Computed values

Compound & Symmetry & Theory & Remark & Energy of mixing from Y6WO12 and Lu6WO12 in the R-3 structure [meV/atom] \\
\hline
Y$_3$Lu$_3$WO$_{12}$ & R3 & B3LYP & doubtful: it includes the strain energy of another functional's geometry & 1.054 \\